DFT results

Task: estimate the r2SCAN meta-GGA result for ZrK2O3 (Pnma) (evaluated at temperature T = 300 K).
Answer: κL,a 3.2 W/(m·K), κL along b 1.5 W/(m·K) and lattice thermal conductivity along the c axis 1.3 W/(m·K)

Task: estimate the r²SCAN + spin-orbit coupling result for free carriers (electrons) in Cd4HgSe5 (R3m) (remark: The undoped crystal's own electrons and holes change the coefficient by 10 μV/K or more up to 10¹⁸ per cm³ at 900 K, and the second set's often at heavier doping and lower temperature too. Those values hang on the gap, and on giving electrons and holes the same relaxation time. r2SCAN usually makes a gap too narrow. HSE06 gives these bands a gap of 0.86 eV).
Answer: Seebeck coefficient at 900 K and a carrier concentration of 1e+18 cm⁻³ -231 uV/K and Seebeck coefficient at 900 K and a carrier concentration of 1e+19 cm⁻³ -142 uV/K

Q: What does r2SCAN meta-GGA give for CuScW2O8 (P-1)?
A: The phonon contribution to the Helmholtz free energy (T = 50 K) is 69 meV/atom, the phonon contribution to the Helmholtz free energy (T = 100 K) is 66 meV/atom, the phonon contribution to the Helmholtz free energy (T = 200 K) is 55 meV/atom, the phonon contribution to the Helmholtz free energy (T = 298 K) is 37 meV/atom, the phonon contribution to the Helmholtz free energy (T = 600 K) is -56 meV/atom and the phonon contribution to the Helmholtz free energy (T = 1000 K) is -233 meV/atom.

Q: What does r²SCAN + spin-orbit coupling give for BiS2 (C2/m) (remark: The undoped crystal's own electrons and holes change the coefficient by 10 μV/K or more up to 10¹⁸ per cm³ at 900 K, and the second set's often at heavier doping and lower temperature too. Those values hang on the gap, and on giving electrons and holes the same relaxation time. r2SCAN usually makes a gap too narrow. HSE06 gives these bands a gap of 1.23 eV)?
A: The 600 K conductivity-to-relaxation-time ratio (undoped) is 0.00095 ×10¹⁸ per Ω m s and the 900 K conductivity-to-relaxation-time ratio (undoped) is 0.037 ×10¹⁸ per Ω m s.

Task: estimate the r2SCAN meta-GGA result for CuMg2InS4 (I-42m) (remark: signs depend on the cell's orientation).
Answer: piezoelectric stress coefficient e14 0.25 C/m2 and piezoelectric stress coefficient e36 0.31 C/m2

Q: What does r²SCAN + spin-orbit coupling give for CaZnGe (P-6m2) (remark: The undoped crystal's own electrons and holes change the coefficient by 10 μV/K or more up to 10²¹ per cm³ at 300 K, up to 10²¹ at 600 K and up to 10²¹ at 900 K, and the second set's often at heavier doping and lower temperature too. Those values, of which some even have their sign reversed, hang on the overlap, and on giving electrons and holes the same relaxation time. r2SCAN can close a real gap. HSE06 gives these bands no gap)?
A: The intrinsic Seebeck coefficient along the a axis at 300 K is -6 uV/K, the intrinsic Seebeck coefficient along the a axis at 600 K is -1 uV/K, the intrinsic Seebeck coefficient along the a axis at 900 K is 9 uV/K, the thermopower S (undoped, c direction, 300 K) is -42 uV/K, the thermopower S (undoped, c direction, 600 K) is -56 uV/K and the thermopower S (undoped, c direction, 900 K) is -53 uV/K.

Q: What does r2SCAN meta-GGA give for GaNbO4 (Pnc2)?
A: The n (E ∥ a) is 2.258, the n (E ∥ b) is 2.323 and the n (E ∥ c) is 2.168.

Q: What does HSE06 + spin-orbit coupling give for holes in the valence band of ScAgSrSe3 (P21/m)?
A: The Seebeck coefficient at 600 K and a carrier concentration of 1e+18 cm⁻³ is 560 uV/K, the Seebeck coefficient at 600 K and a carrier concentration of 1e+19 cm⁻³ is 364 uV/K, the Seebeck coefficient at 600 K and a carrier concentration of 1e+20 cm⁻³ is 181 uV/K and the Seebeck coefficient at 600 K and a carrier concentration of 1e+21 cm⁻³ is 51 uV/K.